Computed values

With DD-PBE0, we obtain for an interstitial O2 molecule in amorphous In-Ga-Zn oxide (In:Ga:Zn = 4:2:3) (remark: a learned potential made the glass; not checked against measurements, and a related check on crystals missed) a standard deviation of the (-1/-2) charge transition level across sites adjacent to voids of 0.31 eV, a standard deviation of the (0/-2) charge transition level across sites adjacent to voids of 0.27 eV and a standard deviation of the (0/-1) charge transition level across sites adjacent to voids of 0.21 eV.
With r2SCAN, we obtain for interstitial O2 in amorphous In-Ga-O (In:Ga = 1:1) (remark: a learned potential made the glass; not checked against measurements, and a related check on crystals missed) a standard deviation of the (0/-2) charge transition level across sites adjacent to voids of 0.22 eV, a standard deviation of the (0/-1) charge transition level across sites adjacent to voids of 0.24 eV and a standard deviation of the (-1/-2) charge transition level across sites adjacent to voids of 0.36 eV.
Calculations on O2 as a molecular interstitial in an amorphous InGaZnO4 matrix with DD-PBE0 (remark: a learned potential made the glass; not checked against measurements, and a related check on crystals missed) yield a standard deviation of the (0/-2) charge transition level across sites adjacent to voids of 0.18 eV, a standard deviation of the (0/-1) charge transition level across sites adjacent to voids of 0.39 eV and a standard deviation of the (-1/-2) charge transition level across sites adjacent to voids of 0.20 eV.
With HSE06 (relaxed in HSE06), we obtain for an interstitial O2 molecule in amorphous In-Ga-Zn oxide (In:Ga:Zn = 3:2:1) (remark: a learned potential made the glass; not checked against measurements, and a related check on crystals missed) a standard deviation of the (0/-2) charge transition level across sites adjacent to voids of 0.24 eV, a standard deviation of the (0/-1) charge transition level across sites adjacent to voids of 0.40 eV and a standard deviation of the (-1/-2) charge transition level across sites adjacent to voids of 0.21 eV.